Q: What does DFT-LDA give for NiAs-type TiS (-2.4% equibiaxial strain in (10-10))?
A: The calculated band gap is 0.00 eV.

Q: What does HLE16 give for BeCdSSe [No. 160]?
A: The mean electronic relative permittivity is 4.936 and the long-wavelength refractive index (mean over directions) is 2.222.